{"formula": "α-cristobalite SiO2(101) with single silanols (one OH per surface Si) at 4.9 per nm²", "case": "reaction O-Si(SiCl3)Cl2* + NH3 → O-Si(SiCl3)Cl(NH2)* + HCl (co-reactant's ligand exchange; following O-H* + Si2Cl6 → O-Si(SiCl3)Cl2* + HCl; the grafted Si is bonded to one O of the surface; SiCl3 = trichlorosilyl), cell cross-section 1.63 nm² parallel to the surface", "xc": "RPBE//r2SCAN+rVV10", "remark": "not checked against measurements", "reactant adsorption energy (negative if bound) [eV]": -0.31, "E_rxn (separated products vs. separated reactants) [eV]": 0.19, "reaction energy to the adsorbed product state, referenced to the separated reactants, before desorption [eV]": 0.07, "energy cost of desorbing the gaseous product from the surface [eV]": 0.11}
{"formula": "polar orthorhombic (Pca21) Hf0.5Zr0.5O2 with N on 3.12% of the anion sites and compensating vacancies on 1.56% of the O sites", "case": "(001) film at +2% biaxial strain, one quasi-random Hf16Zr16O61N2 cell, single domain, axis 1 the long one and 3 along the polarization as counted from fluorite", "xc": "r2SCAN+rVV10", "remark": "not checked against measurements", "elastic modulus C44 [GPa]": 83, "elastic modulus C55 [GPa]": 73, "elastic modulus C66 [GPa]": 102}